{"formula": "restructured form of adsorbate-free C54-TiSi₂(001) after adsorbing 15.3 Br per nm²", "case": "1.57 nm² surface cell", "xc": "rev-vdW-DF2//r2SCAN+rVV10", "remark": "a lower structure may exist; a rebuilt layer, which a real surface needn't reach; r2SCAN+rVV10's magnetism here may be an artefact", "φ [eV]": 4.84, "ΔΦ relative to the unmodified surface [eV]": 0.26}
{"formula": "HfO₂:Lu (Pca2₁, 6.25% cation-site substitution, 1.56% of O sites vacant for charge balance)", "case": "epitaxially strained to the (111) plane of the polar phase at -2% biaxial strain, in its own lowest-energy orientation, single Hf₃₀Lu₂O₆₃ SQS", "xc": "LDA", "remark": "not checked against measurements", "energy relative to the polar orthorhombic Pca2_1 film [meV per formula unit]": -0.8}
{"formula": "the reactant complex of the gas-phase ligand exchange HfHF3 + AlH3 → HfH2F2 + AlH2F", "case": "singlet", "xc": "PBE0-D3(BJ)//ωB97X-D3(BJ)", "remark": "not checked against measurements", "ΔH(298 K) relative to separated reactants [kJ/mol]": -141.8}
{"formula": "substitutional N on the O site plus added F near the a-SiO₂/a-InGaZnO₄ heterointerface (interface model 2)", "case": "distance from interface 1 into the amorphous InGaZnO₄: 1.5 Å", "xc": "HISS", "remark": "one site in one model; includes a wider rearrangement of the stack; an unsure charge correction; its depth differs with its charge; not checked against measurements", "fluorine binding energy (positive when bound, relative to the free atom) for EF at the top of the valence band of amorphous InGaZnO₄ [eV]": 0.94, "E_bind of F (isolated-atom reference, positive = stable against loss of the atom), EF at mid-gap of amorphous InGaZnO₄ [eV]": 2.72}
{"formula": "Ni3Al", "sg": "Pm-3m", "case": "I trapped at a vacancy of Al, I next to 12 Ni", "xc": "r2SCAN", "remark": "run without spin, though r2SCAN would give the crystal moments; rough, from a coarse k-mesh", "trace of the relaxation volume tensor [Å^3]": 8.5}
{"formula": "SiH₄* → SiH₃* + H* on Cl-precovered, Si-terminated tetragonal MoSi₂(112) (4.8 Cl/nm²)", "case": "surface cell area 1.24 nm²", "xc": "harmonic transition-state theory on optB88-vdW//rev-vdW-DF2", "remark": "the same calculation in rev-vdW-DF2 missed its lab check on clean surfaces' barriers; the saddle has no imaginary mode on a rigid slab; any barrier to entering the layer is left out", "log10 of the reactive sticking coefficient at 300 °C, neglecting site blocking by the layer": -4.4}
{"formula": "the aqueous cleavage of the Si-O bond of SiF3-OGa(OH)2(H2O) (a cluster model of a silicate of Ga) by HF with H3O⁺", "case": "3 further explicit waters, etchant at 1 mol/L, its parts already together, associative path", "xc": "LC-ωPBE-D3(BJ)/SMD//B3LYP-D4", "remark": "this method missed its lab check; the metal has fewer neighbors than in many solids, so may react far more easily than its film; the metal may hold too few waters; forms with a further bridge, which can be much lower, were left out", "Gibbs energy of activation at 25 °C taken as the largest increase from the reactants or any preceding minimum [kJ/mol]": 46.6, "log10 of the pseudo-first-order Eyring rate constant per bond in s⁻¹ at 25 °C and 1 mol/L preassociated etchant": 4.6}
{"formula": "amorphous In-Ga mixed oxide with a molar In-to-Ga ratio of 1:5", "case": "Ga atom (bonded to 4 O; 3.30 Å from the defect) at an O vacancy (charge 0; the missing O was bonded to 1 In and 2 Ga; nearest metals Ga at 1.6 Å, Ga at 2.1 Å, In at 2.2 Å, Ga at 3.0 Å and Ga at 3.3 Å)", "xc": "LAK on r2SCAN geometries", "remark": "such values missed their lab check; a learned potential made the glass", "NQCC C_Q for Ga-71 [MHz]": 17.2}
{"formula": "the reaction Ru(C2H5)Cp(CO)2* → Ru(C2H5)(CO)2* + (Cp)* on Ru(0001) precovered with 10.1 O per nm²", "case": "1.59 nm² cell", "xc": "RPBE//rev-vdW-DF2", "remark": "a lower path may have been missed; DFT didn't follow the whole path; the reactant is unbound in this method, so this means little", "forward activation barrier from the adsorbed reactant [eV]": 0.57}
{"formula": "(V_O + H) complex near the interface of an amorphous Al₂O₃ layer on ZnO(112̄0)", "case": "depth in ZnO = 0.5 Å, relative to interface 1", "xc": "HISS", "remark": "one site in one model; shallow levels aren't counted; the passivant doesn't stay bonded at the defect; its depth differs with its charge", "equilibrium charge state with EF = E_VBM of ZnO [e]": 3, "stable charge state at the CBM of ZnO [e]": 1}
{"formula": "amorphous indium gallium zinc oxide with an atomic ratio of In:Ga:Zn = 2:1:3", "case": "O atom (bonded to 3 In and 1 Zn; 2.67 Å from the defect) at an O vacancy holding two H (charge +2; as one H on metal and a hydroxyl; the missing O was bonded to 3 In and 1 Zn; nearest metals In at 2.1 Å, In at 2.1 Å, Zn at 2.5 Å, In at 2.6 Å and Zn at 3.2 Å)", "xc": "r2SCAN", "remark": "not checked against measurements; a learned potential made the glass; without the cell's charged background, about 0.2 eV higher per unit of positive charge; with the core hole its sign may differ", "O 1s binding energy shift in the initial-state approximation, relative to the O mean in the pristine film [eV]": 0.55, "initial-state O 1s core-level binding energy shift relative to the same atom in the defect-free structure [eV]": 0.53}
{"formula": "F-saturated diamond(111) surface with each top C bearing one F", "case": "etch step (*C)3CF + F(g) → (*C)2CF2 + *C• (F• breaking the C-C back bond), 0.88 nm² surface cell", "xc": "transition-state theory on HSE06-D3(BJ)//r2SCAN+rVV10 with a ωB97M-V cluster correction", "remark": "r2SCAN+rVV10 missed its lab check on barriers; semilocal DFT tends to lower or remove radicals' barriers", "log10 r (r in s⁻¹ per free site) from the gas phase at 1 Torr, 25 °C": -100, "log10 r (r in s⁻¹ per free site) from the gas phase at 1 Torr, 250 °C": -55.4, "log10 r (r in s⁻¹ per free site) from the gas phase at 1 Torr, 600 °C": -31.6}
{"formula": "amorphous In-Ga-Zn oxide (In:Ga:Zn = 2:3:1)", "case": "Zn atom (bonded to 4 O; 2.80 Å from the defect) at an O vacancy (charge 0; the missing O was bonded to 1 In, 2 Ga and 1 Zn; nearest metals In at 1.6 Å, Ga at 1.7 Å, Ga at 2.3 Å, Zn at 2.8 Å and Ga at 3.4 Å)", "xc": "HSE06 on r2SCAN geometries", "remark": "such values missed their lab check; a learned potential made the glass", "C_Q (e²qQ/h) of ⁶⁷Zn [MHz]": 39.5}
{"formula": "clean GaAs(001)-c(4×4)β surface", "case": "reaction NH3(g) → NH2* + H* (dissociative adsorption) at the two atoms of one dimer (bare As and bare As), dimer at the centre of its block, simulation cell of 1.28 nm²", "xc": "r2SCAN+rVV10", "remark": "other bonds change too", "zero-point energy correction to the reaction energy from the separated reactants to the product [eV]": -0.04}
{"formula": "InGaZnO₄ (amorphous, surface OH: 6.9 nm⁻²)", "case": "band of the C-C stretch of CH3 bonded to C (mixed with the rock of CH3 bonded to C; skeletal bend at C bonded to three C and N; the highest in wavenumber of 3 such; 2 modes per cell) at the reacting site before the step O-H* + O-SiH2(NHtBu)* → (O)2SiH2* + tBuNH2 (earlier: SiH2(NHtBu)2 binds at O-H and loses NHtBu as tBuNH2), cell area 1.2 nm²", "xc": "PBEsol", "remark": "not checked against measurements; one small patch, and a learned potential made the glass", "absolute IR intensity A per cell (E-field perpendicular to the surface) [km/mol]": 3.0}
{"formula": "MgZnO₂ in space group Pmc2₁ doped to 1.3×10²¹ cm⁻³ with Ga on the Zn sublattice (6.25% of sites)", "case": "ordered alloy, periodically repeated neutral dopants, lattice constants fixed at the undoped r2SCAN values, no SOC", "xc": "LAK on r2SCAN geometries", "remark": "not checked against measurements", "root-mean-square matrix element for electron scattering by dopants, multiplied by the cell volume, at wavevector transfer 0.74 Å⁻¹ and 1.26 eV from the band edge [eV Å³]": 49}
{"formula": "Ga(C₂H₄)(C₂H₅)₂ + HF abstraction channel of the gas-phase F + Ga(C₂H₅)₃ reaction", "xc": "ωB97M-V//ωB97X-D3(BJ)", "ΔrH(298 K) [kJ/mol]": -188.4, "reaction free energy ΔG at 100 °C and 1 bar [kJ/mol]": -193.8, "reaction free energy ΔG at 200 °C and 1 bar [kJ/mol]": -195.9, "reaction free energy ΔG at 300 °C and 1 bar [kJ/mol]": -198.3, "reaction free energy ΔG at 400 °C and 1 bar [kJ/mol]": -200.8}
{"formula": "clean AlN(10-10)", "case": "reaction NH2N(CH3)2(g) → NH2* + N(CH3)2* (dissociative adsorption; NH2 goes to the N atom and N(CH3)2 to the Al atom) at two top atoms that face each other across a trough (bare Al and bare N), 1.23 nm² cell", "xc": "HSE06-D3(BJ)//r2SCAN+rVV10", "remark": "not checked against measurements", "pre-reaction adsorption energy (negative = energetically favorable) [eV]": -2.82, "energy change on forming the product from the separated reactants [eV]": -1.17}
{"formula": "m-zirconium(IV) oxide", "case": "La_Zr–N_O center, charge +3, spin 1/2, on the O site with 3 Zr at a mean 2.09 Å, about C1 symmetry, nucleus: N with 2 O at 1.34 to 1.36 Å, 2 Zr at 2.54 to 2.58 Å and 1 La at 3.00 Å, part of the defect and with the most spin", "xc": "HSE06", "¹⁴N Fermi contact hyperfine constant [MHz]": 42.5, "axial part b of the ¹⁴N hyperfine interaction (A∥ = a_iso + 2b) [MHz]": 40.9, "quadrupolar coupling constant CQ for nitrogen-14 [MHz]": 4.87, "asymmetry parameter η": 0.38, "net unpaired spin inside the atomic Voronoi polyhedron [electrons]": 0.660, "l = 0 projected spin population in the atom's PAW sphere [electrons]": 0.023}
{"formula": "elementary step Ru(cyclo-CH₂CHCHCHCHCH)(C₆H₆)* → Ru(C₆H₆)* + cyclo-CH₂CHCHCHCHCH* on RuAl(110) (Al/Ru-terminated)", "xc": "harmonic transition-state theory on optB88-vdW//rev-vdW-DF2", "remark": "the same calculation in rev-vdW-DF2 missed its lab check on barriers; an adsorbate's ring lies on the surface, and has nearly left its metal", "decadic logarithm of the forward rate coefficient in s⁻¹ at 200 °C": 8.7, "decadic logarithm of the forward rate coefficient in s⁻¹ at 300 °C": 9.5, "decadic logarithm of the forward rate coefficient in s⁻¹ at 400 °C": 10.0}
{"formula": "Ta adatom on Zr(0001)", "xc": "PBEsol", "ΔE for adatom–surface atom exchange [eV]": -1.351}
{"formula": "amorphous Ga-Zn mixed oxide with a molar Ga-to-Zn ratio of 2:1", "case": "O atom (bonded to 2 Ga and 1 Zn; 3.57 Å from the defect) at interstitial H (charge +1; as a hydroxyl; nearest metals Ga at 2.3 Å, Ga at 2.4 Å, Ga at 2.6 Å, Ga at 3.3 Å and Ga at 3.3 Å)", "xc": "HSE06 on r2SCAN geometries", "remark": "such values missed their lab check; a learned potential made the glass", "¹⁷O QCC (C_Q) [MHz]": 5.29}
{"formula": "amorphous In-Ga-Zn oxide (In:Ga:Zn = 5:1:6)", "case": "interstitial H (charge 0; as H on metal; nearest metals Zn at 1.8 Å, Zn at 1.9 Å, In at 2.1 Å, Zn at 2.1 Å and In at 3.2 Å)", "xc": "HSE06", "remark": "not checked against measurements; a learned potential made the glass; the structure isn't a minimum in HSE06", "energy of this form relative to the mean of the charge states either side, positive when it is never stable, counting only the hydride at -1 [eV]": 2.20}
{"formula": "CdTe (cadmium(II) telluride)", "sg": "F4̄3m", "case": "(100) cleavage, interlayer spacing 1.64 Å at the cut, Te termination on one face and Cd on the other", "xc": "r2SCAN+rVV10 on r2SCAN geometries", "remark": "not checked against measurements; may depend on the slab's thickness", "unrelaxed work of separation (both surfaces combined) [J m⁻²]": 2.48}
{"formula": "elementary step IrF₃* + * → IrF₂* + F* on Ir(100)", "xc": "optB88-vdW//rev-vdW-DF2", "remark": "this method puts whole depositions too far uphill", "surface reaction energy ΔE, each adsorbate in its own cell [eV]": -0.54}
{"formula": "gaseous Ir((CH3)3CNH)Cl2", "xc": "ωB97M-V//ωB97X-D3(BJ)", "GS spin multiplicity": 1}
{"formula": "amorphous In-Ga-Zn oxide (In:Ga:Zn = 10:1:1)", "case": "O atom (bonded to 4 In; 2.72 Å from the defect) at an O vacancy holding one H (charge -1; as H on metal; the missing O was bonded to 4 In; nearest metals In at 2.0 Å, In at 2.5 Å, In at 2.5 Å, Ga at 2.7 Å and In at 3.2 Å)", "xc": "HSE06 on r2SCAN geometries", "remark": "such values missed their lab check; a learned potential made the glass; it may ionize in a larger cell; metals trap two of the electrons, and in HSE06 such forms are almost never as stable as charge +1; includes a lasting rearrangement of the glass", "¹⁷O QCC (C_Q) [MHz]": -3.81}
{"formula": "AlH2(MeCp) adsorbed on Al-terminated D023-ZrAl3(110)", "xc": "RPBE//rev-vdW-DF2", "remark": "the same calculation in rev-vdW-DF2 missed its lab check on binding energies", "harmonic Gibbs free energy of adsorption at 10 Pa and 200 °C [eV]": -0.09, "harmonic Gibbs free energy of adsorption at 10 Pa and 300 °C [eV]": 0.20, "harmonic Gibbs free energy of adsorption at 10 Pa and 400 °C [eV]": 0.50}
{"formula": "a 2-atom Re cluster on bare InP(110)", "case": "lowest form found, including any reaction with the surface", "xc": "r2SCAN+rVV10", "remark": "may include a change of the surface itself; an atom lies within the surface; it reacts with the surface, and a lower structure may well be missing", "shortest Re-Re distance in the cluster [Å]": 2.79, "d_min to surface P [Å]": 2.18, "cluster net charge from Bader analysis [e]": 0.39, "total Hirshfeld spin moment of the cluster [μB]": 0.0, "energy to detach the cluster from the support with its shape held frozen (positive if bound) [eV]": 9.95}
{"formula": "CdI2-type hafnium(IV) sulfide", "case": "Pt_Hf center", "xc": "r2SCAN+rVV10 with HSE06 band edges", "remark": "a charge may not be stable", "lower end of the stable charge-state range [e]": -2}
{"formula": "bixbyite-type Y₂O₃(111), hydroxylated, with a bridging OH density of 3.1 nm⁻²", "case": "reaction OH* + MeOH → OMe* + H2O (surface group's replacement), 1.94 nm² supercell", "xc": "transition-state theory on HSE06-D3(BJ)//r2SCAN+rVV10", "remark": "not checked against measurements; the product isn't quite the equation's; the products lie above the transition state", "log_10 k(100 °C) for barrier crossing by the adsorbed reactant (k in s⁻¹)": 8.1, "log_10 k(200 °C) for barrier crossing by the adsorbed reactant (k in s⁻¹)": 9.1, "log_10 k(300 °C) for barrier crossing by the adsorbed reactant (k in s⁻¹)": 9.7, "log_10 k(400 °C) for barrier crossing by the adsorbed reactant (k in s⁻¹)": 10.2}
{"formula": "diamond cubic elemental silicon", "sg": "Fd3̄m", "case": "C_Si–Nᵢ center, μ_tot(q = +1) = 0 μB, μ_tot(q = 0) = 1 μB", "xc": "HSE06", "offset ΔQ of the potential energy curve minima for charge states +1 and 0 [amu^½ Å]": 1.77, "maximum atomic displacement between charge states +1 and 0 [Å]": 0.31}